First-principles data

| formula | system | theory | remark | lower-bound log₁₀ uptake-rate ratio, TiN(100)/Si₃N₄, at 250 °C | lower-bound log₁₀ uptake-rate ratio, TiN(100)/Si₃N₄, at 350 °C | upper limit of log10 of the uptake rate on TiN(100) over that on Si₃N₄ at 250 °C | upper limit of log10 of the uptake rate on TiN(100) over that on Si₃N₄ at 350 °C |
|---|---|---|---|---|---|---|---|
| bare TiN(100) versus amorphous Si3N4 with 4.3 NH2 and 4.3 NH per nm² | initial uptake of bis(cyclopentadienyl)ruthenium after the inhibitor trimethoxy(propyl)silane (100 Pa; a layer with a one-molecule gap in each cell wherever it stays), precursor at 10 Pa | transition-state theory on r2SCAN+rVV10 (no better than guessing on published processes) | this method missed its lab check on sticking probabilities; first steps on ideal surfaces, not a film's selectivity; one patch of a glass that a learned potential made; the limits are for a further step that takes 1 s or no time; the slab has a lower form; this approach missed its lab check on selectivity | 11.1 | 9.5 | 16.0 | 13.6 |